DFT results

With ωB97M-V//ωB97X-D3(BJ), we obtain for the gas-phase ion-pair formation e⁻ + TiCpMe → TiCp⁺ + CH3⁻ + e⁻ (remark: not checked against measurements) a 0 K thermochemical threshold energy of 8.41 eV. With HSE06 on r2SCAN geometries, we obtain for a Zn atom (bonded to 4 O; 3.28 Å from the defect) at interstitial H (charge -1; as H on metal; nearest metals Ga at 1.6 Å, Ga at 2.4 Å, Zn at 2.4 Å, Zn at 2.9 Å and In at 3.2 Å) in amorphous mixed oxide of indium, gallium and zinc in the atomic proportions 5:1:6 (remark: such values missed their lab check; a learned potential made the glass; usually not the lowest form at this charge) a ⁶⁷Zn quadrupole coupling constant (C_Q) of 21.8 MHz. With ωB97M-V/SMD//B3LYP-D4 with no outer waters, we obtain for the aqueous species MoO2(PO4)(OH)(H2O)²⁻ (distorted octahedral, singlet, ligand bound by 2 phosphoryl O; ligand, in any protonation state: phosphate) an ε_HOMO of -9.658 eV, a lowest unoccupied molecular orbital (LUMO) energy (state may be diffuse) of 0.465 eV, a continuum solvation energy of -838.7 kJ mol⁻¹ and a magnitude of the dipole moment with the center of mass as origin of 11.27 D. Calculations on an O atom (bonded to 2 In, 1 Ga and 1 Zn at 1.87 to 2.59 Å) in amorphous In-Ga-Zn oxide (In:Ga:Zn = 2:2:1) (defect-free, quenched sample 2) with r2SCAN meta-GGA (remark: such values missed their lab check; a learned potential made the glass) yield a ¹⁷O NMR quadrupolar coupling parameter C_Q of -3.21 MHz and a quadrupolar asymmetry of 0.83. With transition-state theory on PBE0-D3(BJ) with Lindemann falloff, we obtain for the gas-phase reaction W(CH3)6 → W(CH2)(CH3)4 + CH4 (remark: the same calculation in ωB97M-V missed its lab check on main-group rates) a lg(k/s⁻¹) at 300 °C in 100 Pa of N2 of 1.0. With r2SCAN meta-GGA, we obtain for the Si-site vacancy at the Os/Si-terminated surface of the CsCl-type OsSi(110) slab (bulk-truncated surface) (remark: not checked against measurements; this ideal face wouldn't be stable in equilibrium; uses lower magnetic states in which it wasn't relaxed) a harmonic TST attempt frequency for the hop across [001] of 6.1 THz and an imaginary frequency of the transition state across [001] (absolute value) of 3.5 THz. Calculations on BaMg2Si2 [I4/mmm, tetragonal] (r2SCAN-relaxed structure) with r2SCAN+SOC + Boltzmann transport with a constant mean free path (remark: the same calculation in r2SCAN missed its lab check) yield a normal Hall coefficient at 295 K (low field along a, negative for n-type conduction) of 22.0 ×10⁻¹⁰ m³/C, a weak-field ordinary Hall constant at 295 K for a c-axis field (positive if hole-like) of -18.3 ×10⁻¹⁰ m³/C and an orientation-averaged normal Hall coefficient at 295 K (low field, negative for n-type conduction) of 8.59 ×10⁻¹⁰ m³/C. Calculations on the transition state in the aqueous cleavage of the Ge-Ge bond of GeH(GeH3)2-GeH3 (a cluster model of germanium) by HF (3 further explicit waters, etchant at 1 mol/L, direct path with no adduct; at this point: Ge-F forms, Ge-Ge breaks and 4 H transfers) with ωB97M-V/SMD//B3LYP-D4 yield a Ge(central)–Ge(leaving) Wiberg index of 0.07, a charge of the central Ge in Knizia's intrinsic atomic orbital scheme of 0.56 e, an intrinsic atomic orbital (IAO) charge of the departing germanium of -0.26 e and a Ge-F Wiberg bond order (forming bond) of 0.52.